When CoRuPt2Ni6Al6 [Imm2] is calculated with LDA (remark: doubtful: it includes the strain energy of another functional's geometry), the E_f is -0.56 eV/atom.
We ran PBEsol on tetragonal SnPbSeTe [I-4m2] and found that its E_f is -0.38 eV/atom.
We ran HSEsol on a (11-20)-oriented surface of hexagonal Ru2CoCu [P-6m2] (6.5 Å thin film) and found that its total magnetic moment per atom is 1.21 μB/atom.
When boron on the nitrogen site (B_{N}) (next to 2 Ti and 4 Zr) in monoclinic HfZr4TiN6 [Pm] (site fraction 1/12) is calculated with r²SCAN+D3(BJ), the substitution energy is 2.33 eV.
When monoclinic K4Si2As3P [Cm] is calculated with vdW-DF3-opt1, the alloy formation enthalpy from the Ibam parent compounds K2SiP2 and K2SiAs2 is 1.457 meV atom⁻¹.
We ran r²SCAN+SOC on trigonal PdAuCuSn2 [P3m1] and found that its N(E) within ~0.2 eV of EF is 0.308 states/eV per atom.
When Ni5Pt3Si4 [I-42m] is calculated with PET-OMat-S (machine-learned potential), the E_f is -0.54 eV/atom.
When gold on the zinc site (Au_{Zn}) in tetragonal La2CoZnBi [P4/mmm] (site fraction 1/6) is calculated with PBEsol, the a-axis lattice constant is 5.189 Å, the length of lattice vector c is 4.651 Å, the mean dopant–neighbour distance over the 2 closest atoms is 2.479 Å and the relative change in volume per atom is 0.273 %.
We ran DSH on a neutral gallium vacancy (V_{Ga}) (site 1 of 2) in rhombohedral In2GaN3 [R3] (24-atom simulation cell) and found that its computed largest Eg near the Fermi energy is 0.903 eV, its computed HOMO-LUMO gap is 0.903 eV, its M_tot per cell is 3 μ_B and its largest single-site spin moment (m_max) is 0.751 μ_B.
We ran MACE-MPA-0 (machine-learned potential) on a neutral manganese vacancy (V_{Mn}) in cubic Hf2MnIr [Fm-3m] (32-atom simulation cell, with respect to the elemental phases) and found that its formation energy E_f is 0.50 eV.
When orthorhombic Hf2Zn2Ga [Cmmm] is calculated with r2SCAN, the a-axis lattice constant is 4.199 Å, the unit-cell parameter b is 13.11 Å, the length of lattice vector c is 3.094 Å, the volumetric mass density is 10.87 g/cm³, the average nearest-neighbor distance is 2.646 Å and the minimum interatomic distance is 2.475 Å.
We ran SG4 on neutral nitrogen at an interstitial site (N_{i}) in orthorhombic Co2NiCuAl4 [Amm2] (32-atom simulation cell) and found that its N(E) within ~0.4 eV of EF is 0.490 states/eV per atom.